Crystal; System; Functional; Remark; Isotropic hyperfine interaction with the indium-115 nucleus [MHz]; Smallest-magnitude eigenvalue of the In-115 hyperfine matrix [MHz]; Principal value of A(¹¹⁵In) with the second-largest magnitude [MHz]; ¹¹⁵In hyperfine coupling tensor principal component (largest in magnitude) [MHz]
low-density a-InGaZnO4 (ρ = 5.53 g/cm³); "In atom (neighbours O at 2.10, 2.13, 2.13, 2.14 and 2.18 Å; nearest metal Zn at 2.96 Å; 5.89 Å from the defect) at an O vacancy holding one H (charge 0; as H on metal; the missing O was bonded to 2 In and 1 Ga; nearest metals Ga at 1.7 Å, In at 2.6 Å, Ga at 2.9 Å, Zn at 3.2 Å and Ga at 3.5 Å)"; HSE06 on r2SCAN geometries; "not checked against measurements; a learned potential made the glass; it may ionize in a larger cell; this method's Ga and In couplings were 30 to 70% too small in two measured radicals; the isotropic part lacks core polarization; this form is never the stable one in HSE06"; 229; 227; 228; 230